{"compound": "Fe", "space_group": "Im-3m", "system": "cleavage through a sheet of Al on Fe sites in the (100) plane, 3.22 Al per nm² or 1 per 4 primitive cells of the plane, neutral cell, cut between atomic planes 1.39 Å apart", "method": "RPBE on rescaled PBEsol geometries", "remark": "the same calculation in PBEsol missed its lab check", "E_seg per Al atom (bulk → relaxed cleavage surface, negative values weaken cohesion) [eV]": -0.64, "relative change in relaxed work of separation with respect to the pure crystal [%]": -7.1}
{"compound": "Ru", "space_group": "P63/mmc", "system": "cleavage through a sheet of Al on Ru sites in the (0001) plane, 5.26 Al per nm² or 1 per 3 primitive cells of the plane, neutral cell, cut between atomic planes 2.13 Å apart", "method": "RPBE on rescaled r²SCAN geometries", "remark": "the same calculation in r2SCAN missed its lab check", "E_seg per Al atom (bulk → relaxed cleavage surface, negative values weaken cohesion) [eV]": -0.94, "relative change in relaxed work of separation with respect to the pure crystal [%]": -15.9}